{"formula": "tetragonal CrMo2NPt", "sg": "P4/mmm", "case": "neutral Cr on the Mo site (Cr_Mo), 30-atom cell, from the pure elements", "xc": "PET-OMat-S (machine-learned potential)", "formation energy [eV]": -0.1}
{"formula": "orthorhombic GeLi2O4Zn", "sg": "Pmn21", "case": "neutral Ge vacancy (V_Ge), 32-atom cell", "xc": "HSE06", "calculated gap between filled and empty levels [eV]": 2.538, "net spin moment of the cell [μB]": 4, "largest spin moment on one atom [μB]": 0.815}
{"formula": "monoclinic Ba3CuIn", "sg": "C2/m", "case": "(0 1 0) facet, 8.6 Å film", "xc": "r²SCAN", "surface energy [J/m2]": 0.3}
{"formula": "Li2Cu2TiS4", "sg": "I-42m", "case": "(001) surface, 16.8 Å film", "xc": "r²SCAN", "ionization potential [eV]": 3.9}
{"formula": "Rh8Sn", "sg": "I4/mmm", "case": "(001) surface, 3.8 Å film", "xc": "r²SCAN+D3(BJ)", "surface energy [J/m2]": 2.6}
{"formula": "rhombohedral NSc2Y", "sg": "R-3m", "case": "neutral Y vacancy (V_Y), 36-atom cell, from the pure elements", "xc": "r²SCAN", "remark": "doubtful: it includes the strain energy of another functional's geometry", "formation energy [eV]": 0.2}
{"formula": "MgHf3N4", "sg": "Pm-3m", "case": "neutral N vacancy (next to 4 Hf and 2 Mg), 32-atom cell", "xc": "HSE06", "density of states within about 0.4 eV of the Fermi level [states/eV per atom]": 0.153}
{"formula": "rhombohedral HfO6PbSc2", "sg": "R3", "case": "Mn substitutional on Sc (Mn_Sc) (site 2 of 2), 1 in 8", "xc": "r²SCAN", "lattice constant a [Å]": 5.525, "lattice constant c [Å]": 14.64, "mean distance from the doped site to its 6 nearest neighbours [Å]": 2.072, "change in volume per atom [%]": -0.937}
{"formula": "tetragonal Fr2I4Sn", "sg": "I4/mmm", "case": "(1 0 0) facet, 15.3 Å film", "xc": "PBEsol", "electron affinity [eV]": 3.4}
{"formula": "monoclinic Ba2CaGa4MgPt4", "sg": "C2/m", "xc": "GAM", "density of states within about 0.4 eV of the Fermi level [states/eV per atom]": 0.506}
{"formula": "Li2O", "sg": "Fm-3m", "case": "Ir substituting for Li, 1 in 32", "xc": "r²SCAN", "remark": "doubtful", "largest spin moment on one atom [μB]": 1.179}
{"formula": "Ti2RuAl3", "sg": "P63/mmc", "case": "neutral Ti vacancy, 36-atom cell, from the pure elements", "xc": "PET-OMAD-S (machine-learned potential)", "formation energy [eV]": 2.7}